First-principles data

Within DFT (LDA), the point defect Sn_As in gray arsenic (site fraction 1/54) (remark: doubtful: it includes the strain energy of another functional's geometry) is found to have a substitutional energy of -0.21 eV.

The point defect Br_Se (4-fold site) in orthorhombic cupric selenide (site fraction 1/18) was studied in DFT (LDA) (remark: doubtful: it includes the strain energy of another functional's geometry), where its substitutional energy equals -0.22 eV.

Within r2SCAN+SOC, the point defect Se_P (next to 2 Al and 2 In) in In4Al2N3P3 in No. 8 (site fraction 1/9) (remark: doubtful: it includes the strain energy of another functional's geometry) is found to have a substitutional energy of -0.73 eV.

The point defect Ti_Zr in Zr6PtPd in No. 200 (site fraction 1/24) was studied in PET-MAD-S 1.6 (machine-learned potential), where its substitutional energy equals 0.03 eV.

The point defect F_N (site 4 of 4) in VW4CN4 in No. 156 (site fraction 1/16) was studied in DFT-HSE06 (remark: doubtful: it includes the strain energy of another functional's geometry), where its substitutional energy equals 1.29 eV.

The point defect Be_B (site 2 of 4) in B3P2As in No. 25 (site fraction 1/12) was studied in DFT-HSE06 (remark: doubtful: it includes the strain energy of another functional's geometry), where its substitutional energy equals 1.40 eV.

The point defect Cd_In in SrIn2P2 in No. 166 (site fraction 1/14) was studied in PET-MAD-S 1.6+D3(BJ) (machine-learned potential), where its substitutional energy equals 0.33 eV.

Within PET-MAD-S 1.6 (machine-learned potential), the point defect K_Ba in BaPtBi3 in No. 1 (site fraction 1/6) is found to have a substitutional energy of 1.36 eV.

The point defect I_Se (site 1 of 3) in Pt5S5Se3Te2 in No. 156 (site fraction 1/9) was studied in rVV10, where its substitutional energy equals 0.28 eV.

The point defect Ca_Sr in cubic perovskite strontium metasilicate (site fraction 1/8) was studied in PET-OMAD-S (machine-learned potential), where its substitutional energy equals -0.28 eV.

Within DFT-PBEsol, the point defect S_Se in Pd2Se3 in No. 167 (site fraction 1/24) is found to have a substitutional energy of 0.06 eV.

Within SCAN+rVV10, the point defect Bi_Cd in zinc-blende cadmium(II) selenide (site fraction 1/16) (remark: doubtful: it includes the strain energy of another functional's geometry) is found to have a substitutional energy of 2.49 eV.